r2SCAN meta-GGA predicts that sodium copper manganese oxide (Na8Cu3Mn2O10) (Cm, #8) has a maximum local spin moment of 3.640 Bohr magnetons. PBE+U gives potassium calcium chromium fluoride (KCaCrF6) (P321, #150) a maximum local spin moment of 2.910 Bohr magnetons.